First-principles data

When anatase-type TiO₂ containing 1 interstitial Li and 1 Ti-site Y for every 16 formula units (lowest-energy configuration found, relaxed to zero stress, space group P1, parent anatase axes with a ≤ b, single domain at 0 K and constant strain) is calculated with PBEsol (remark: the same calculation in r2SCAN+rVV10 missed its lab check; seems to include a switch that may be irreversible; the cell is polar, so this may be a frozen ferroelectric's response), the permittivity between fields of ±1 MV/cm (along b) is 102, the polarization induced by 1 MV/cm (along b, in the stiffer sense) is 5.71 μC/cm², the energy density stored at 1 MV/cm (along b, in the stiffer sense) is 2.80 J/cm³, the polarization induced by 1 MV/cm (along b, in the softer sense) is 12.10 μC/cm² and the energy density stored at 1 MV/cm (along b, in the softer sense) is 2.92 J/cm³.
We ran RPBE//rev-vdW-DF2 on the surface reaction (CH₃)₃CNH₂_ads → CH₃C(CH₂)(CH₃)NH₂_ads + H_ads on Mo(110) with 10.7 × 10¹⁴ cm⁻² of preadsorbed F (in-plane cell area 1.12 nm²) (remark: the layer rearranges into a higher form than its reference, and a lower one may exist; the layer has a lower arrangement that the search missed) and found that its activation barrier from the adsorbed reactant is 1.46 eV.
When a PKA on the Te sublattice of antimony telluride (tetradymite, CN = 6 (Sb), 140-atom cell, T = 0 K, r2SCAN+rVV10 cell parameters, knock-on direction ≈3° off [0001] and 48° off the line to a bonded neighbour, straight path missing the Sb atom 2.1 Å ahead by 2.4 Å, E_PKA = 10.9 eV, single trajectory) is calculated with r2SCAN molecular dynamics, the kinetic energy of the struck atom (at 78.72 fs) is 2.72 eV, the kinetic energy of the struck atom (at 115.95 fs) is 1.59 eV, the kinetic energy of the struck atom (at 175.71 fs) is 0.39 eV, the kinetic energy of the struck atom (at 265.71 fs) is 0.19 eV and the kinetic energy of the struck atom (at 393.21 fs) is 0.11 eV.
We ran HSE06 on r2SCAN geometries on a Ga atom (bonded to 5 O; 3.65 Å from the defect) at an O vacancy holding one H (charge +1; as H on metal; the missing O was bonded to 3 Ga; nearest metals Ga at 1.9 Å, Ga at 2.0 Å, Ga at 2.1 Å, Ga at 3.0 Å and Ga at 3.5 Å) in amorphous Ga-Zn oxide (Ga:Zn = 5:1) (remark: such values missed their lab check; a learned potential made the glass) and found that its quadrupole coupling C_Q of ⁷¹Ga is 10.2 MHz.
We ran HSE06 on the Ga–vacancy complex (Ga_Si–V_Si) in 4H-silicon carbide [P6₃mc] (hk configuration on Si sites, total magnetic moment 3 μ_B for q = -2 and 2 μ_B for q = -3) (remark: the spin is unsure; the pair isn't bound at some charges) and found that its transition level above valence band (-2/-3) is 2.66 eV and its transition level below conduction band (-2/-3) is 0.48 eV.
When an O vacancy near the interface of amorphous La2O3 on amorphous SiO2 (4.9 Å into the amorphous La2O3 from interface 1, at a site bonded to 4 La) is calculated with TASK (remark: one site in one model; includes a wider rearrangement of the stack; not converged with the cell's size; a lower structure may be missing; the same calculation in HSE06 missed its lab check), the transition level above valence band of amorphous La2O3 (+2/+1) is 3.50 eV.
We ran HSE06 on As replacing Ga near the interface of Al₂O₃ on As-terminated In₀.₅Ga₀.₅As(001) (interface 2 (lower, As-terminated In₀.₅Ga₀.₅As (001) vs Al₂O₃), 5.4 Å into In₀.₅Ga₀.₅As, site with 4 As bonds) (remark: one site in one model; this method missed its lab check) and found that its vertical level above valence band of In0.5Ga0.5As (charge +1 to 0) is 0.45 eV, its relaxation energy after the vertical transition (charge +1 to 0) is 0.15 eV, its vertical level above valence band of In0.5Ga0.5As (charge 0 to +1) is 0.14 eV, its relaxation energy after the vertical transition (charge 0 to +1) is 0.17 eV and its mass-weighted displacement ΔQ between the charge states (+1/0) is 4.0 amu^½ Å.
We ran DD-PBE0 on HSE06 geometries on the Sc–H complex (Sc_Hf–Hᵢ) in ordered Hf₀.₅Zr₀.₅O₂ [Pc] (polar orthorhombic phase, Hf and Zr in alternate (001) planes, charge +1, spin 1/2, about C1 symmetry, nucleus: O with 1 Sc at 2.15 Å, 1 Hf at 2.26 Å and 1 Zr at 2.28 Å, with the most spin) and found that its isotropic ¹⁷O hyperfine coupling a is -42.4 MHz, its axial ¹⁷O hyperfine coupling b (A∥ = a + 2b) is -118 MHz, its quadrupole coupling eQVzz/h of ¹⁷O is -13.3 MHz and its net spin on the atom (in its Voronoi cell) is 0.787 electrons.
We ran PBEsol on the band of the skeletal bend at C bonded to three C and Pt (mixed with the skeletal bend at CH bonded to two C and Pt; the higher in wavenumber of 2 such; one mode per cell) at the reacting site after the step Pt(MeCp)Me3 → Pt(MeCp)Me2* + Me* on Ru(0001), with a quarter layer of O in hcp hollows (2×2) (1.0 nm² cell) (remark: such values missed their lab check in r2SCAN+rVV10; the product may have lower forms) and found that its harmonic wavenumber is 547 cm-1.
We ran r2SCAN+rVV10 on a 4-atom Zn cluster on hydroxylated monoclinic HfO₂(1̄11), with 2.3 terminal OH and 2.3 bridging OH per nm² (most stable configuration found, no reaction with the surface) (remark: this method missed its lab check) and found that its binding energy per atom against isolated adatoms (positive if bound) is 0.20 eV, its energy to detach one atom as an isolated adatom is 0.56 eV, its energy per atom relative to the bulk metal is 1.01 eV, its binding energy per atom against free atoms (positive if bound) is 0.67 eV and its energy to split into adsorbed clusters of 2 and 2 atoms is 0.61 eV.
When a Zn atom (bonded to 4 O; 2.75 Å from the defect) at interstitial H (charge -1; as a hydroxyl; nearest metals In at 2.5 Å, Zn at 2.7 Å, Zn at 2.7 Å, In at 3.6 Å and Ga at 3.6 Å) in underdense amorphous InGaZnO₄ of density 4.75 g/cm³ is calculated with r2SCAN (remark: not checked against measurements; a learned potential made the glass; metals trap two of the electrons, and in HSE06 such forms are almost never as stable as charge +1; without the cell's charged background, about 0.2 eV higher per unit of positive charge; with the core hole its sign may differ), the initial-state Zn 1s binding-energy shift (relative to its element's mean in the defect-free film) is 0.31 eV and the initial-state Zn 1s binding-energy shift (relative to the same atom without the defect) is -0.11 eV.
When an O atom (bonded to 2 In, 1 Ga and 1 Zn; 3.80 Å from the defect) at interstitial H (charge +1; as a hydroxyl; nearest metals In at 2.5 Å, In at 2.7 Å, In at 2.8 Å, Zn at 2.9 Å and Zn at 3.1 Å) in amorphous In-Ga-Zn-O (In:Ga:Zn = 2:1:3) is calculated with LAK on r2SCAN geometries (remark: such values missed their lab check; a learned potential made the glass), the quadrupole coupling C_Q of ¹⁷O is -1.43 MHz.